DFT results

| Formula | System | Functional | Remark | E_seg relative to a substitutional site in bulk WSi2 (negative if bound) [eV] |
|---|---|---|---|---|
| WSi2 (C11b), (112)[1-10] symmetric tilt GB, P on Si site | most open Si substitutional site, solute coverage 1/0.82 nm⁻² | r2SCAN | not checked against measurements | -0.14 |